Simulation summary

Si₅C₃ (space group P4̄3m) was studied in PET-MAD-S 1.6 (machine-learned potential), where its lowest ω_opt(Γ) (< 0 if imaginary) equals 277.4 cm-1.
Within DFT (LDA), the vanadium tin sulfide VSnS₄ (space group P2/m) (-0.8% uniaxial strain parallel to [001]) is found to have a V/N of 19 Å3/atom.
Within HSE06@PBE, the magnesium zinc chloride MgZnCl₄ (space group P4̄m2) (-2% uniaxial strain parallel to [110]) is found to have a theoretical smallest direct gap of 5.639 eV.
Within DFT (r2SCAN), the scandium indium nitride Sc₂InN₃ (space group Immm) (remark: doubtful: it includes the strain energy of another functional's geometry) is found to have a formation energy of -1.4 eV per atom.